DFT results

F-terminated Si(100)-(2×1) (one F per dimer atom), C atom (bonded to 3 H and C; one of 3 alike) of intact adsorbed AlEt3, coverage 0.85 per nm²; r2SCAN ΔSCF on r2SCAN+rVV10 geometries (remark: its lab check passed, but had no case like this; at best metastable, as a reacted form is lower); C 1s core ionization energy (relative to the vacuum level of the surface with no adsorbate, calibrated using one experimental peak): 289.38 eV
hydroxylated monoclinic HfO2(001), with 7.6 bridging OH per nm², C atom (in C5HF6O2; bonded to H and 2 C) of reacted hexafluoroacetylacetone (enol) (split into C5HF6O2 (on Hf) and H (on O)), coverage 0.95 per nm²; HSE06 ΔSCF on r2SCAN+rVV10 geometries (remark: its lab check passed, but had no case like this; other products may be lower); C 1s core ionization energy (relative to the vacuum level of the surface with no adsorbate, calibrated using one experimental peak): 289.87 eV
pristine palladium (111) substrate, C atom (in C6H14NSi; bonded to H, N and 2 C; one of 2 alike) of reacted SiH3(NiPr2) (split into C6H14NSi (on Pd) and 3 × H (on Pd)), coverage 0.95 per nm²; r2SCAN ΔSCF on r2SCAN+rVV10 geometries (remark: its lab check passed, but had no case like this; other products may be lower; the hole is probably overscreened in this small cell; a charge-transfer final state, so the main line may lie higher); C 1s core-level binding energy (CLBE, Fermi-level reference, aligned to one measured peak): 285.83 eV
bare β-Si3N4(0001), C atom (bonded to H and 2 C, and to Si of the surface) of intact adsorbed hexafluoroacetylacetone (enol), coverage 0.67 per nm²; PBEsol ΔSCF on r2SCAN+rVV10 geometries (remark: its lab check passed, but had no case like this; the surface is metastable, as it has a lower form; at best metastable, as a reacted form is lower); C 1s core ionization energy (relative to the vacuum level of the surface with no adsorbate, calibrated using one experimental peak): 290.88 eV
hydroxylated α-Al2O3(0001), with 15.3 bridging OH per nm², C atom (in a molecule with no bond to the surface; bonded to 2 O and C) of intact adsorbed EtCOOH, coverage 0.73 per nm²; r2SCAN ΔSCF on r2SCAN+rVV10 geometries (remark: less sure, as electrons probably drifted into a level that the hole pulls down); C 1s core ionization energy (relative to the vacuum level of the surface with no adsorbate, calibrated using one experimental peak): 293.48 eV
bare Al(111), C atom (in C8H13Pt; bonded to H, 2 C and Pt; one of 4 alike) of the adsorbed product of the step Pt(MeCp)Me3 → Pt(MeCp)Me2* + Me*, coverage 0.91 per nm²; r2SCAN ΔSCF on r2SCAN+rVV10 geometries (remark: its lab check passed, but had no case like this; the product may have lower forms); C 1s core-level binding energy (CLBE, Fermi-level reference, aligned to one measured peak): 284.45 eV
AlN(0001), with three F for every four top Al atoms, C atom (bonded to 3 H and Si, and to Al of the surface) of intact adsorbed SiMe3(NMe2), coverage 1.00 per nm²; HSE06 ΔSCF on r2SCAN+rVV10 geometries (remark: its lab check passed, but had no case like this; the slab has an unscreened polarization field; the slab's own field lowers the top's lines by roughly 0.55 eV against the substrate's; a bond of the surface opens); C 1s core ionization energy (relative to the vacuum level of the surface with no adsorbate, calibrated using one experimental peak): 290.44 eV
hydroxylated anatase TiO2(001), with 4.7 terminal OH per nm², C atom (in C2H8N, which has no bond to the surface; bonded to 3 H and N; one of 2 alike) of reacted HNMe2 (turned into C2H8N (with H from the slab, with no bond to the surface)), coverage 0.78 per nm²; PBEsol ΔSCF on r2SCAN+rVV10 geometries (remark: the real surface's full reconstruction is left out; other products may be lower); C 1s core ionization energy (relative to the vacuum level of the surface with no adsorbate, calibrated using one experimental peak): 292.38 eV